First-principles data

Q: What does RPBE on rescaled PBEsol geometries give for the A step (close-packed, with a square microfacet) on the (111) surface of Al3Sc (L12 structure, unreconstructed, one layer high, from the vicinal (112) surface with terraces 6.7 Å wide, second lowest-energy edge termination in PBEsol at midway chemical potentials, whose least coordinated atom is Al with 7 neighbours, with 0.33 fewer Sc atoms per period than the crystal and its terraces would have) (remark: such dipoles came out smaller than the few measured ones)?
A: The step dipole moment per repeat unit (positive when it reduces the work function) is 0.210 D.

Q: What does r2SCAN+rVV10 give for one Re adatom on free-standing monolayer h-BN with a four-atom hole (one N and its three neighbours) whose 6 rim atoms are replaced by O (at the saddle point for penetration through the sheet)?
A: The distance from the sheet's mid-plane is 0.03 Å, the net atomic charge of Re from Bader analysis is 0.19 e, the site-projected moment of Re (Hirshfeld scheme) is 4.46 Bohr magnetons, the total magnetization is 5 Bohr magnetons, the nearest-neighbor Re–O distance is 2.62 Å and the nearest-neighbor Re–B distance is 2.98 Å.

Q: What does r2SCAN-D4/SMD//B3LYP-D4 with no outer waters give for the aqueous conversion of [In(C2H7O7P2)(H2O)4]²⁺ (octahedral, singlet, ligand bound by 2 phosphoryl O, protonated at alcohol O and phosphoryl O ×3) to [In(C2H7O7P2)(H2O)6]²⁺ (pentagonal bipyramidal, singlet, ligand bound by 1 phosphoryl O, protonated at alcohol O and phosphoryl O ×3) (balanced by liquid water; ligand, in any protonation state: 1-hydroxyethane-1,1-diphosphonate) (remark: not checked against measurements)?
A: The ΔG⦵ at 25 °C is 25.3 kJ mol⁻¹.

Task: estimate the optB88-vdW//rev-vdW-DF2 result for cyclic CH<sub>2</sub>CH<sub>2</sub>CH<sub>2</sub>CH<sub>2</sub>CH<sub>2</sub>CH<sub>2</sub>CHCH adsorbed on the Rh(211) surface (remark: the same calculation in rev-vdW-DF2 missed its lab check on binding energies).
Answer: Gibbs adsorption energy within the harmonic approximation at 200 °C and 10 Pa -0.76 eV, Gibbs adsorption energy within the harmonic approximation at 300 °C and 10 Pa -0.48 eV and Gibbs adsorption energy within the harmonic approximation at 400 °C and 10 Pa -0.20 eV

Q: What does transition-state theory on r2SCAN+rVV10 give for the reaction O-H* + WCl5 → O-WCl4* + HCl at a full inhibitor layer of acetylacetone (enol) (bound by Hacac + OH* → C5H7O2* + H2O; 3.6 per nm²), less one molecule per cell, on a-Al<sub>2</sub>O<sub>3</sub> with a surface OH coverage of 7.2 per nm² (1.11 nm² slab cell, gas phase at 10 Pa) (remark: not checked against measurements; from a constrained structure, not a true saddle; one patch of a glass that a learned potential made; the slab has a lower form; the top may be a constrained point on the way into the layer; with estimated vibrations)?
A: The E<sub>a</sub>(from adsorbed state, 400 °C) in the Arrhenius rate law is 0.71 eV, the log10(ν / s⁻¹) of the reaction out of the adsorbed state at 400 °C is 13.2, the lg(k/s⁻¹) for the reaction starting from the adsorbed state, 400 °C is 7.9 and the log10 of the reaction probability at 400 °C is -1.7.

Q: What does DD-RSH-CAM give for the In<sub>Li</sub> defect in ferroelectric LiNbO<sub>3</sub> (space group R3c, rhombohedral)?
A: The photoluminescence linewidth at 300 K for recombination of a valence-band hole with the defect in charge state +1 is 0.68 eV.

Task: estimate the HSE06 ΔSCF on r2SCAN geometries result for an In atom (neighbours O at 2.07, 2.09, 2.12, 2.15, 2.33 and 2.39 Å; nearest metal In at 3.33 Å; 2.85 Å from the defect) at interstitial H (charge +1; as a hydroxyl; nearest metals In at 2.6 Å, In at 2.8 Å, In at 2.8 Å, In at 3.0 Å and Ga at 3.1 Å) in amorphous In-Ga-Zn-O (In:Ga:Zn = 2:1:1) (remark: not checked against measurements; a learned potential made the glass; without the cell's charged background, about 0.2 eV higher per unit of positive charge).
Answer: In 3d binding energy relative to the average for indium in the defect-free film -0.12 eV

Q: What does r2SCAN ΔSCF on r2SCAN+rVV10 geometries give for a Si atom (in SiH2; bonded to 2 H, and to 2 Si of the surface) of reacted SiH2I2 (split into SiH2 (on Ni and Si), I (on Ni) and I (on Si)) on clean NiSi(010) surface (indexed in Pnma with b as the shortest axis) (0.89 nm⁻² coverage) (remark: its lab check passed, but had no case like this; the thin slab distorts; the surface is metastable, as it has a lower form; other products may be lower)?
A: The Fermi-referenced Si 2p3/2 XPS binding energy calibrated to a single measured peak is 99.58 eV, the Si 2p3/2 core-level shift with respect to the substrate line is 0.01 eV, the initial-state term of ΔE<sub>B</sub>(Si 2p3/2) relative to the substrate line is -0.22 eV and the relaxation contribution to the Si 2p3/2 chemical shift with respect to the substrate peak is 0.23 eV.

Task: estimate the transition-state theory on rev-vdW-DF2//r2SCAN+rVV10 (no better than guessing on published processes) result for the initial uptake of tricarbonyl(trimethylenemethane)ruthenium after the inhibitor butanal (100 Pa; a layer with a one-molecule gap in each cell wherever it stays) on bare Ru(0001) versus amorphous TiO2 with 4.1 OH per nm² (precursor at 10 Pa) (remark: this method missed its lab check on sticking probabilities; first steps on ideal surfaces, not a film's selectivity; one patch of a glass that a learned potential made; the limits are for a further step that takes 1 s or no time; this approach missed its lab check on selectivity; uptake on Ru(0001) is rough; uptake on TiO2 is rough).
Answer: lower estimate of log10 of the relative uptake rate, Ru(0001) vs. TiO<sub>2</sub>, at T = 350 °C 4.2 and upper bound on log10 of the uptake-rate ratio, Ru(0001) to TiO<sub>2</sub>, at 350 °C 6.7

Task: estimate the ωB97X-D3(BJ) result for the gas-phase ligand exchange Mo(CH2CHCH2)Cp(CO)2 + AlCl3 → MoCpCl(CO)2 + Al(CH2CHCH2)Cl2.
Answer: d(Mo–Cl) of the new bond in the first product 2.31 Å, Mayer bond order of the new Mo-Cl bond in the first product 0.99, net atomic charge of Mo in the first product by Hirshfeld partitioning 0.41 e, length of the new aluminum–carbon bond in the second reaction product 1.94 Å, Mayer bond index for the Al-C bond formed in the second product 1.52 and Al Hirshfeld charge (product 2) 0.48 e

Q: What does rev-vdW-DF2 give for the reaction Hf(NH2)* → Hf(NH)* + H* on Hf/N-terminated HfN(100) (remark: this method missed its lab check; the program warned about an electronic state; the barrier may be too low, as DFT didn't follow the whole path)?
A: The forward barrier E<sub>a</sub>,fwd, referenced to the adsorbed reactant is 0.79 eV.

Task: estimate the DFT-r2SCAN result for the double Shockley-type stacking fault (DSSF) with Zhdanov notation (6,2) on (0001) in SiC (space group P6<sub>3</sub>mc, hexagonal) (4H structure, Zhdanov numbers read going to the Si-terminated face, +3% strain perpendicular to the plane (tension positive), mechanical work at that constant stress taken into account).
Answer: dilatation normal to the fault plane -0.015 Å and electron potential energy discontinuity at the fault, positive if higher on the cation-face side -0.188 eV

Q: What does PBEsol ΔSCF on r2SCAN geometries give for Hf on In's site next to interstitial O in bixbyite In2O3 (space group Ia-3) (charge +1, on the In site with 6 O at 2.13 to 2.23 Å, atom: O with 1 O at 1.48 Å, 1 Hf at 2.08 Å and 1 In at 2.13 Å, part of the defect) (remark: such values missed their lab check)?
A: The O 1s binding energy shift with respect to the pristine bulk is 2.45 eV.

Task: estimate the ωB97M-V//r2SCAN+rVV10 result for the reaction Zr* + F* + HCl(g) → ZrCl* + HF(g) at a top Zr atom (originally bonded to 6 F) on ZrF<sub>4</sub> (amorphous) (cell area 1.39 nm²) (remark: not checked against measurements; one site of one small amorphous model).
Answer: reaction energy ΔE for taking up the ligand 0.28 eV

Q: What does r2SCAN+rVV10//rev-vdW-DF2 give for the reaction Ti(C6H6)2* → Ti(C6H6)* + C6H6* on Si-terminated C54-TiSi2(111) precovered with 17.6 Si per nm² (A = 1.82 nm²) (remark: this method puts whole depositions too far uphill; the surface itself rearranges; the layer rearranges into a lower form than its reference; an adsorbed state may be short-lived; the layer is metastable)?
A: The energy change of the surface reaction, each species adsorbed on its own is -1.16 eV.

Q: What does DFT-PBEsol give for monoclinic (P21/c) ZrO2 with Mg on 3.12% of the cation sites and compensating vacancies on 1.56% of the O sites (stress-free, one quasi-random Zr31MgO63 cell)?
A: The mean static relative permittivity at constant strain is 20.1, the lowest principal low-frequency permittivity at constant strain, electronic plus ionic is 16.9, the intermediate principal value of the clamped static dielectric tensor is 21.0 and the highest principal component of the static clamped-strain permittivity is 22.5.

Q: What does B2GP-PLYP-D3(BJ)//ωB97X-D3(BJ) give for the gas-phase dissociation NHMe → CH3 + NH (parent molecule: methylaminyl radical) (remark: not checked against measurements)?
A: The dissociation energy at 0 K is 3.23 eV.

Q: What does r2SCAN on r2SCAN+rVV10 geometries give for a surface O atom (bonded to H, and to C of the adsorbate; accepting an H bond from O, donating an H bond to O; 0.7 Å above the adsorbate-free surface's top heavy atom) beside reacted CF2 (turned into CHF2O (with OH from the slab, on Si)) on hydroxylated α-quartz SiO<sub>2</sub>(0001) (9.7 geminal OH/nm²) (0.70 nm⁻² coverage) (remark: other products may be lower)?
A: The initial-state Bader charge of O (no core hole) is -1.26 e and the QTAIM charge of O in the presence of the core hole, including the hole's charge is -0.74 e.

Q: What does LDA on r2SCAN+rVV10 geometries give for a (10-10) slab in vacuum with 6 cation layers cleaved from bulk wurtzite ZnO (space group P6_3mc) (2×1 in-plane cell, uptake of 5 H<sub>2</sub>O per face per 34 Å²) (remark: not checked against measurements; some molecules are loosely bound and turn easily; sensitive to the arrangement of H)?
A: The abs. face-to-face vacuum-level offset is 0.01 eV.

Task: estimate the DFT-r2SCAN result for a suspended (110)-oriented film, 0.64 nm in thickness, of IrAl (space group Pm-3m, cubic) (3 layers of atoms, upper face decorated with ordered nitrogen adatoms (7.9 nm⁻²), J ∥ [001], T = 300 K, decomposed by projected weight in spheres around the atoms) (remark: the adsorbed layer is unstable against desorbing as molecules).
Answer: proportion of the total ballistic conductance G<sub>bal</sub> in the nitrogen adlayer 12.3 %, G<sub>layer</sub>/G<sub>total</sub> (ballistic, layer 1 from the top, Al/Ir) 35.8 %, G<sub>layer</sub>/G<sub>total</sub> (ballistic, layer 2 from the top, Al/Ir) 23.0 % and G<sub>layer</sub>/G<sub>total</sub> (ballistic, layer 3 from the top, Al/Ir) 28.9 %

Q: What does RPBE//rev-vdW-DF2 give for surface decomposition of AlH<sub>2</sub>* to AlH* + H* on the Al termination of θ-CuAl<sub>2</sub>(001) (remark: this method puts whole depositions too far uphill)?
A: The energy change of the surface reaction, each species adsorbed on its own is 0.12 eV.

Task: estimate the HSE06-D3(BJ)//r2SCAN+rVV10 result for the reaction Al (adatom) + Ga (top layer) → Al (top layer) + Ga (adatom) (an adatom's exchange into the top layer) on clean GaP(110) (1.25 nm² cell) (remark: not checked against measurements).
Answer: reaction energy ΔE -0.75 eV

Task: estimate the rev-vdW-DF2 on r2SCAN+rVV10 geometries result for one H2 molecule in 7 at.% F-doped silica glass (SiOF) modeled as Si<sub>36</sub>F<sub>8</sub>O<sub>68</sub> (passing through a ring of 12 Si and 12 O at one periodic cell's bottleneck, centred 2.5 Å from the nearest atom of the undisturbed structure, closest contact 2.39 Å between H of the gas and O of the glass) (remark: not checked against measurements; the glass is a bond-switching model).
Answer: permeation barrier (highest point on the lowest-barrier path through the glass, relative to the free gas) 0.05 eV and percolation barrier for diffusion through the glass, measured from the deepest site 0.18 eV

Task: estimate the r2SCAN-D4//ωB97X-D3(BJ) result for SnOCl<sub>2</sub> → SnOCl + Cl (gas phase) (remark: not checked against measurements).
Answer: dissociation energy at 0 K 2.84 eV